Calculated properties

compound	functional	result
Ga2In2As3P (strain: +0.5%)	golden rule with model ε(q) on k·p from HSE with spin-orbit coupling, exact exchange interpolated by composition	log₁₀ C_eeh (direct) -29.90 cm⁶/s
Ga2AsSb (strain: +2%)	VASP (HSE06, coarse mesh)	log₁₀ C_eeh (direct) -28.01 cm⁶/s; direct hole Auger coefficient Cp (log10) -28.08 cm⁶/s; min(ΔEΓX, ΔEΓL) 0.200 eV
AlGaIn2Sb4 system under study	VASP (mBJ)	log₁₀ C_eeh (direct) -29.48 cm⁶/s; direct hole Auger coefficient Cp (log10) -29.26 cm⁶/s; min(ΔEΓX, ΔEΓL) -0.00209 eV